InScTe3Zn [Cmcm, No. 63]
functional: r²SCAN+rVV10 shifted to the HSE06 gap
long-wavelength limit of the optical refractive index n∞: 3.39
electronic dielectric constant: 11.5
optical constant n at 589 nm: 4.32
birefringence Δn at long wavelengths: 0.071
refractive-index anisotropy at 589 nm: 0.289
energy at which direct absorption first reaches 1 per micrometre: 1.57 eV

BiF6La [Amm2, No. 38]
functional: r²SCAN shifted to the HSE06 gap
long-wavelength limit of the optical refractive index n∞: 1.73
electronic dielectric constant: 2.99
optical constant n at 589 nm: 1.75
birefringence Δn at long wavelengths: 0.039
refractive-index anisotropy at 589 nm: 0.040
Abbe's number: 52

CaCl2Fr2I2 [I4/mmm, No. 139]
functional: r²SCAN shifted to the HSE06 gap with spin–orbit coupling
long-wavelength limit of the optical refractive index n∞: 1.76
electronic dielectric constant: 3.09
optical constant n at 589 nm: 1.79
birefringence Δn at long wavelengths: 0.026
refractive-index anisotropy at 589 nm: 0.031
Abbe's number: 29

Cu2CdO4 [I41/amd]
functional: r²SCAN shifted to the HSE06 gap
long-wavelength limit of the optical refractive index n∞: 2.36
electronic dielectric constant: 5.55
optical constant n at 589 nm: 2.56
birefringence Δn at long wavelengths: 0.654
refractive-index anisotropy at 589 nm: 0.780
energy at which direct absorption first reaches 1 per micrometre: 2.76 eV

LaO3Y [Imma, No. 74]
functional: r²SCAN shifted to the HSE06 gap
long-wavelength limit of the optical refractive index n∞: 2.00
electronic dielectric constant: 4.01
optical constant n at 589 nm: 2.04
birefringence Δn at long wavelengths: 0.077
refractive-index anisotropy at 589 nm: 0.081
Abbe's number: 37

Bi2O24P6V3 [P1, No. 1]
functional: r²SCAN+U shifted to the HSE06 gap
long-wavelength limit of the optical refractive index n∞: 1.94
electronic dielectric constant: 3.77
optical constant n at 589 nm: 2.24
birefringence Δn at long wavelengths: 0.099
refractive-index anisotropy at 589 nm: 0.588
energy at which direct absorption first reaches 1 per micrometre: 2.14 eV

PbHClF2 [P21/m]
functional: r²SCAN shifted to the HSE06 gap with spin–orbit coupling
long-wavelength limit of the optical refractive index n∞: 1.94
electronic dielectric constant: 3.77
optical constant n at 589 nm: 1.99
birefringence Δn at long wavelengths: 0.127
refractive-index anisotropy at 589 nm: 0.146
Abbe's number: 25

CaCrP2O7 [P-1]
functional: r²SCAN+U shifted to the HSE06 gap
long-wavelength limit of the optical refractive index n∞: 1.66
electronic dielectric constant: 2.76
optical constant n at 589 nm: 1.68
birefringence Δn at long wavelengths: 0.031
refractive-index anisotropy at 589 nm: 0.032
Abbe's number: 70

AgBr4LiSn [Imma, No. 74]
functional: r²SCAN+rVV10 shifted to the HSE06 gap
long-wavelength limit of the optical refractive index n∞: 2.11
electronic dielectric constant: 4.47
optical constant n at 589 nm: 2.22
birefringence Δn at long wavelengths: 0.004
refractive-index anisotropy at 589 nm: 0.007
Abbe's number: 14

CsCu(SO4)2 [P-1]
functional: r²SCAN shifted to the HSE06 gap
long-wavelength limit of the optical refractive index n∞: 2.04
electronic dielectric constant: 4.16
optical constant n at 589 nm: 2.65
birefringence Δn at long wavelengths: 0.662
refractive-index anisotropy at 589 nm: 1.590
energy at which direct absorption first reaches 1 per micrometre: 2.24 eV

F3O3V2 [P1, No. 1]
functional: r²SCAN+U shifted to the HSE06 gap
long-wavelength limit of the optical refractive index n∞: 2.08
electronic dielectric constant: 4.32
optical constant n at 589 nm: 2.22
birefringence Δn at long wavelengths: 0.236
refractive-index anisotropy at 589 nm: 0.302
energy at which direct absorption first reaches 1 per micrometre: 2.56 eV

AsKO8V2 [C2/m, No. 12]
functional: r²SCAN shifted to the HSE06 gap
long-wavelength limit of the optical refractive index n∞: 1.90
electronic dielectric constant: 3.59
optical constant n at 589 nm: 1.94
birefringence Δn at long wavelengths: 0.099
refractive-index anisotropy at 589 nm: 0.103
Abbe's number: 25

Ac2ONF [P3m1]
functional: r²SCAN shifted to the HSE06 gap
long-wavelength limit of the optical refractive index n∞: 2.17
electronic dielectric constant: 4.72
optical constant n at 589 nm: 2.25
birefringence Δn at long wavelengths: 0.091
refractive-index anisotropy at 589 nm: 0.109
Abbe's number: 19

PbCuMn2Cl8 [Cmmm]
functional: r²SCAN+U+rVV10 shifted to the HSE06 gap
long-wavelength limit of the optical refractive index n∞: 2.04
electronic dielectric constant: 4.16
optical constant n at 589 nm: 2.28
birefringence Δn at long wavelengths: 0.283
refractive-index anisotropy at 589 nm: 0.637
energy at which direct absorption first reaches 1 per micrometre: 1.67 eV

AgCl6TeTl [P312, No. 149]
functional: r²SCAN+rVV10 shifted to the HSE06 gap
long-wavelength limit of the optical refractive index n∞: 2.10
electronic dielectric constant: 4.41
optical constant n at 589 nm: 2.23
birefringence Δn at long wavelengths: 0.025
refractive-index anisotropy at 589 nm: 0.036
Abbe's number: 10

Cl4GeTl2 [I4/mmm, No. 139]
functional: r²SCAN+rVV10 shifted to the HSE06 gap
long-wavelength limit of the optical refractive index n∞: 2.30
electronic dielectric constant: 5.30
optical constant n at 589 nm: 2.64
birefringence Δn at long wavelengths: 0.109
refractive-index anisotropy at 589 nm: 0.436
energy at which direct absorption first reaches 1 per micrometre: 1.95 eV

SSeSr4Te2 [P2/m, No. 10]
functional: r²SCAN+rVV10 shifted to the HSE06 gap
long-wavelength limit of the optical refractive index n∞: 2.25
electronic dielectric constant: 5.08
optical constant n at 589 nm: 2.40
birefringence Δn at long wavelengths: 0.007
refractive-index anisotropy at 589 nm: 0.001
energy at which direct absorption first reaches 1 per micrometre: 3.11 eV

BaV13O18 [P-1]
functional: r²SCAN+U shifted to the HSE06 gap
long-wavelength limit of the optical refractive index n∞: 2.79
electronic dielectric constant: 7.76
optical constant n at 589 nm: 2.08
birefringence Δn at long wavelengths: 0.886
refractive-index anisotropy at 589 nm: 0.050
energy at which direct absorption first reaches 1 per micrometre: 1.45 eV

CdMg2O6S [P-1, No. 2]
functional: r²SCAN shifted to the HSE06 gap
long-wavelength limit of the optical refractive index n∞: 1.70
electronic dielectric constant: 2.89
optical constant n at 589 nm: 1.72
birefringence Δn at long wavelengths: 0.058
refractive-index anisotropy at 589 nm: 0.065
Abbe's number: 50

Cl5NpTl [C2/c, No. 15]
functional: r²SCAN+rVV10 shifted to the HSE06 gap
long-wavelength limit of the optical refractive index n∞: 1.89
electronic dielectric constant: 3.55
optical constant n at 589 nm: 1.93
birefringence Δn at long wavelengths: 0.086
refractive-index anisotropy at 589 nm: 0.099
Abbe's number: 26

Ba2O5ScY [Cmc2_1, No. 36]
functional: r²SCAN shifted to the HSE06 gap
long-wavelength limit of the optical refractive index n∞: 1.94
electronic dielectric constant: 3.76
optical constant n at 589 nm: 1.98
birefringence Δn at long wavelengths: 0.028
refractive-index anisotropy at 589 nm: 0.030
Abbe's number: 37

Li5S4Y [Immm, No. 71]
functional: r²SCAN shifted to the HSE06 gap
long-wavelength limit of the optical refractive index n∞: 2.07
electronic dielectric constant: 4.29
optical constant n at 589 nm: 2.15
birefringence Δn at long wavelengths: 0.057
refractive-index anisotropy at 589 nm: 0.068
Abbe's number: 18

GdO8P2V [C2, No. 5]
functional: r²SCAN+U shifted to the HSE06 gap
long-wavelength limit of the optical refractive index n∞: 1.77
electronic dielectric constant: 3.12
optical constant n at 589 nm: 1.79
birefringence Δn at long wavelengths: 0.082
refractive-index anisotropy at 589 nm: 0.093
Abbe's number: 49

C5H7Cl3O [P2_1/c, No. 14]
functional: r²SCAN+rVV10 shifted to the HSE06 gap
long-wavelength limit of the optical refractive index n∞: 1.64
electronic dielectric constant: 2.70
optical constant n at 589 nm: 1.66
birefringence Δn at long wavelengths: 0.026
refractive-index anisotropy at 589 nm: 0.028
Abbe's number: 54

NbO6Sr2V [I4/m, No. 87]
functional: r²SCAN+U shifted to the HSE06 gap
long-wavelength limit of the optical refractive index n∞: 2.22
electronic dielectric constant: 4.93
optical constant n at 589 nm: 2.33
birefringence Δn at long wavelengths: 0.010
refractive-index anisotropy at 589 nm: 0.027
energy at which direct absorption first reaches 1 per micrometre: 3.48 eV

Ba3CrN4 [Pbca, No. 61]
functional: r²SCAN shifted to the HSE06 gap
long-wavelength limit of the optical refractive index n∞: 2.47
electronic dielectric constant: 6.08
optical constant n at 589 nm: 2.73
birefringence Δn at long wavelengths: 0.046
refractive-index anisotropy at 589 nm: 0.044
energy at which direct absorption first reaches 1 per micrometre: 2.40 eV

FeI4Rb2 [P2_1, No. 4]
functional: r²SCAN+U+rVV10 shifted to the HSE06 gap
long-wavelength limit of the optical refractive index n∞: 1.84
electronic dielectric constant: 3.38
optical constant n at 589 nm: 1.89
birefringence Δn at long wavelengths: 0.017
refractive-index anisotropy at 589 nm: 0.018
Abbe's number: 20

AlCr4NiS8 [F-43m, No. 216]
functional: r²SCAN shifted to the HSE06 gap
long-wavelength limit of the optical refractive index n∞: 2.99
electronic dielectric constant: 8.96
optical constant n at 589 nm: 3.65
energy at which direct absorption first reaches 1 per micrometre: 1.89 eV
calculated onset–gap separation (E_onset − E_gap): 0.13 eV
energy at which direct absorption first reaches 10 per micrometre: 2.32 eV

BiGaIr2S6 [P21/m]
functional: r²SCAN shifted to the HSE06 gap with spin–orbit coupling
long-wavelength limit of the optical refractive index n∞: 3.25
electronic dielectric constant: 10.6
optical constant n at 589 nm: 3.86
birefringence Δn at long wavelengths: 0.334
refractive-index anisotropy at 589 nm: 0.360
energy at which direct absorption first reaches 1 per micrometre: 1.69 eV

BaC2O4 [P-1, No. 2]
functional: r²SCAN shifted to the HSE06 gap
long-wavelength limit of the optical refractive index n∞: 1.68
electronic dielectric constant: 2.82
optical constant n at 589 nm: 1.70
birefringence Δn at long wavelengths: 0.283
refractive-index anisotropy at 589 nm: 0.301
Abbe's number: 51

Cl5Cs3I2Pb2 [I4/mmm, No. 139]
functional: r²SCAN shifted to the HSE06 gap with spin–orbit coupling
long-wavelength limit of the optical refractive index n∞: 1.98
electronic dielectric constant: 3.94
optical constant n at 589 nm: 2.15
birefringence Δn at long wavelengths: 0.099
refractive-index anisotropy at 589 nm: 0.148
energy at which direct absorption first reaches 1 per micrometre: 1.97 eV

Cl4CsSb [C2/m, No. 12]
functional: r²SCAN+rVV10 shifted to the HSE06 gap
long-wavelength limit of the optical refractive index n∞: 1.94
electronic dielectric constant: 3.75
optical constant n at 589 nm: 2.00
birefringence Δn at long wavelengths: 0.136
refractive-index anisotropy at 589 nm: 0.159
Abbe's number: 21